Na2CeGeSe4 in P2/m by r²SCAN+rVV10 → mean atomic volume 25.0 Å^3/atom
Ag5ZnAl6 in Cmmm by r²SCAN → mean atomic volume 16.4 Å^3/atom
TlCu(BF4)2 in R-3 by r²SCAN → mean atomic volume 13.5 Å^3/atom
Y4ZrZn5 in P4/mmm by r²SCAN → mean atomic volume 21.7 Å^3/atom
Zr4NiPd in Cmmm by r²SCAN → mean atomic volume 19.3 Å^3/atom
CaMg2ZnF8 in Cmmm by r²SCAN → mean atomic volume 12.2 Å^3/atom
Rb3TlBi2Se6 in C2/m by r²SCAN+rVV10 → mean atomic volume 31.2 Å^3/atom
V3Ni4Si4 in Immm by r²SCAN → mean atomic volume 12.4 Å^3/atom
La2MgAu4Sn in P-3m1 by r²SCAN → mean atomic volume 23.8 Å^3/atom
Y4Ir3Pd in P4/mmm by r²SCAN → mean atomic volume 20.3 Å^3/atom
La2ThPN5 in I4/mcm by r²SCAN → mean atomic volume 14.0 Å^3/atom
Na2AgOsCl8 in P2/m by r²SCAN+rVV10 → mean atomic volume 24.2 Å^3/atom
LiPaSe3 in C2/c by r²SCAN+rVV10 → mean atomic volume 27.2 Å^3/atom
YNiRh2Ga4 in R-3m by r²SCAN → mean atomic volume 16.0 Å^3/atom
BaHf2CuP4 in Cmcm by r²SCAN → mean atomic volume 20.9 Å^3/atom
La5PdSn2 in Pbam by r²SCAN → mean atomic volume 32.5 Å^3/atom
CrNiIr2 in I4/mmm by r²SCAN → mean atomic volume 13.0 Å^3/atom
NiMn2S4 in C2/m by r²SCAN → mean atomic volume 16.3 Å^3/atom
TlCdHfF7 in Cmcm by r²SCAN → mean atomic volume 16.0 Å^3/atom
Y8Si3AsTe3 in R-3m by r²SCAN+rVV10 → mean atomic volume 28.2 Å^3/atom
Ti8RhCu3 in P4/mmm by r²SCAN → mean atomic volume 15.3 Å^3/atom
SrCoNiAs2 in I-4m2 by r²SCAN → mean atomic volume 18.3 Å^3/atom
CsTiW2O8 in C2/m by r²SCAN+U → mean atomic volume 19.6 Å^3/atom
Cs2Cu(SeO4)2 in P-1 by r²SCAN → mean atomic volume 21.2 Å^3/atom